Simulation summary

- ZrRu6P4 (space group P-6m2), neutral P-on-Ru antisite defect (4-fold site), 33-atom cell: PBEsol N(E) within ~0.4 eV of EF 0.427 states/eV per atom